Formula; Symmetry; System; Method; Remark; Result
tetragonal MgTi2CrIr2Al2; P-4m2; substitutional Au on the Ir site (14-fold site), 1 of 8 replaced; DFT (PBEsol); -; "unit-cell parameter a 4.305 Å; c lattice constant 6.213 Å; average distance from the dopant site to its 14 nearest neighbors 2.907 Å; relative change in volume per atom 1.029 %"
Zr2AgAl; P4/mmm; Tl substituting for Al, 1 in 8; HSE06 hybrid DFT; doubtful: it includes the strain energy of another functional's geometry; ΔE_sub 1.0 eV
YCuMoWO8; P1; -; HSE06 hybrid DFT; -; theoretical band-gap energy 1.9 eV
Cs4SeSO6; P3m1; -; r2SCAN meta-GGA; -; theoretical band-gap energy 4.3 eV
orthorhombic TaW3Mo4; Pmmm; -; DFT-LDA; -; density of states within about 0.4 eV of the Fermi energy 0.484 states/eV per atom
trigonal V3Mo5N8; P-3m1; -; GAM; -; density of states within about 0.4 eV of the Fermi energy 0.511 states/eV per atom
In2Se5; C2/m; -; SevenNet-l3i5+D3(BJ) (machine-learned potential); -; "G_Hill 9.14 GPa; E_VRH 23.83 GPa; νH 0.304"
tetragonal ScHfRhZn; P4mm; -; DFT (PBEsol); -; volume per atom 17 Å³/atom
CsMgBi; P4/nmm; -; BLYP+D3(BJ); -; hole effective mass (harmonic mean over directions) 0.429 m₀
tetragonal Pt3Al; P4/mbm; substitutional Ca on the Pt site (site 3 of 3), 1 of 24 replaced; DFT-LDA; doubtful: it includes the strain energy of another functional's geometry; ΔE_sub -0.2 eV
tetragonal TaRu2In; P4/mmm; -; r2SCAN+rVV10; -; volume per atom 16 Å³/atom
tetragonal lithium hexafluorostannate; P4_2/mnm; -; LAK; -; theoretical band-gap energy 6.2 eV
V4AuSiC2; P-6m2; neutral Si-on-Au antisite, 32-atom cell; rMS-RPBEl; -; density of states within about 0.4 eV of the Fermi energy 0.702 states/eV per atom
cubic WMn2Ga (110); Fm-3m; 4.1 Å thick layer; HSE06 hybrid DFT; doubtful: it includes the strain energy of another functional's geometry; γ_surf 0.9 J/m2
triclinic Hf5Ti3C8; P1; neutral Ti-on-Hf antisite defect (site 3 of 5), 48-site supercell, all Δμ = 0 relative to the elemental phases; OFR2; doubtful: it includes the strain energy of another functional's geometry; E_form 0.4 eV
Fr2ZnF4; I4/mmm; Cl substituting for F (next to 1 Zn), 1 in 20; HSE06 hybrid DFT; -; "theoretical largest Eg near the Fermi energy 6.053 eV; theoretical HOMO-LUMO energy gap ΔEHL 6.053 eV"
monoclinic MgSn4ZnO6; Cm; freestanding sheet, 2L; rVV10; -; theoretical band-gap energy 1.4 eV
rhombohedral antimony(III) telluride; -; substitutional Si on the Te site (3-fold site), doped with 16.7% silicon; vdW-DF3-opt2; -; theoretical HOMO-LUMO energy gap ΔEHL 0.000 eV
AuInSb; F-43m; (110) surface, 4.7 Å film; DFT-LDA; -; electron work function 4.7 eV
tetragonal FePdAl2 (110); P4/mmm; 6.2 Å thick layer; AM05; -; theoretical band-gap energy 0.0 eV
SrCeN2; R-3m; neutral H interstitial, 28-atom cell, from the pure elements; GAM; doubtful: it includes the strain energy of another functional's geometry; E_form 0.1 eV
monoclinic B8P2As2BiSb3; Pm; -; M08-HX; -; theoretical band-gap energy 2.9 eV
rhombohedral Ba2NiGe (11-20); R3m; 8.5 Å thick layer; HSE06 hybrid DFT; doubtful: it includes the strain energy of another functional's geometry; γ_surf 0.5 J/m2
rhombohedral GeBi2Te4; R-3m; substitutional Re on the Bi site, 1 of 8 replaced; rVV10; doubtful; ΔE_sub 2.7 eV